Formula	Case	Theory	Remark	Overall reaction energy per atom removed [eV]
alpha-AlF3 (01-12), 5-fold coordinated site	reaction Al* + 3 F* + 3 Sn(acac)2(g) → Al vacancy + Al(acac)3(g) + 3 SnF(acac)(g) at a top Al atom (originally bonded to 5 F), A = 1.92 nm² per surface cell	RPBE//r²SCAN+rVV10	r2SCAN+rVV10 missed its lab check on which materials etch	1.33